HSE predicts that a Ga substitutional on B in MgRh$_{3}$B (Pm-3m) (with 25% gallium) has a density of states within about 0.4 eV of the Fermi energy of 0.521 states/eV per atom.
r²SCAN gives a neutral Mo-on-Ru antisite defect (next to 6 Ru, 4 Ta and 4 W) in Ta$_{2}$W$_{2}$MoRu$_{5}$ (P2/m) (pure-element reservoirs, 30-atom supercell) a ΔE$_{f}$ of 0.04 eV.
PET-OMat-S (machine-learned potential) gives Ti$_{4}$VPd$_{3}$ (P4/mmm) a formation energy from the elements of -0.41 eV per atom.
GGA-PBEsol predicts that an As substitutional on C in CsAgC$_{2}$ (P4$_{2}$/mmc) (1 of 16 replaced) has a substitution energy of 1.52 eV.
optPBE-vdW predicts that Se substituting for P (5-fold site) in Ca2Ni4ZnP3 (C222) (1 in 9) (remark: doubtful: it includes the strain energy of another functional's geometry) has a substitution energy of 0.15 eV.
GGA-PBEsol predicts that BaPtZn (P-6m2) has a Debye temperature (elastic) of 173.5 K.
OFR2 gives Ta$_{2}$V$_{2}$CrRh (Pm) a density of states within about 0.4 eV of the Fermi energy of 0.767 states/eV per atom.
HSE12s predicts that HfAgZn (P-62m) has a computed E$_{g}$ of 0.00 eV.